Calculated properties

Task: estimate the DFT-HSE06 result for Zn3Mg2S4Te in #160 ((0001) biaxial strain, ε = -0.75%).
Answer: (0001) out-of-plane strain 0.462 %

Q: What does DFT-r2SCAN give for Al3As2Sb in #156 ((0001) biaxial strain, ε = +2%)?
A: The (0001) out-of-plane strain is -0.943 %.

Task: estimate the DFT-r2SCAN result for ordered Sn0.25Ge0.75 in #160 ((0001) biaxial strain, ε = -0.5%).
Answer: (0001) out-of-plane strain 0.201 %

Q: What does DFT-PBEsol give for calcite-type magnesium carbonate ((0001) biaxial strain, ε = +1.5%)?
A: The (0001) out-of-plane strain is -1.183 %.

Q: What does DFT-r2SCAN give for CdMgSSe in #160 ((0001) biaxial strain, ε = -1.5%)?
A: The (0001) out-of-plane strain is 1.230 %.

Q: What does DFT-PBEsol give for Ni6Ge2Si in P-62m (+1% biaxial strain in the (0001) plane)?
A: The (0001) out-of-plane strain is -2.245 %.

Q: What does DFT-r2SCAN give for AlIn2N3 in #164 ((0001) biaxial strain, ε = +1.6%)?
A: The (0001) out-of-plane strain is -0.676 %.

Q: What does r2SCAN+D3(BJ) give for In3Ga5Se5S3 in P3m1 (+1.5% biaxial strain in the (0001) plane)?
A: The (0001) out-of-plane strain is -1.000 %.

Task: estimate the DFT-r2SCAN result for wurtzite magnesium telluride ((0001) biaxial strain, ε = +1.5%).
Answer: (0001) out-of-plane strain -1.215 %

Task: estimate the DFT-r2SCAN result for Mg2Y2LuIn in P-3m1 (-1.5% biaxial strain in the (0001) plane).
Answer: (0001) out-of-plane strain 0.396 %

Q: What does r2SCAN+rVV10 give for Zr3SSeTe4 in P3m1 (+1% biaxial strain in the (0001) plane)?
A: The (0001) out-of-plane strain is -0.618 %.

Q: What does r2SCAN+D3(BJ) give for Ga6In2Se7S in #156 ((0001) biaxial strain, ε = -0.5%)?
A: The (0001) out-of-plane strain is 0.296 %.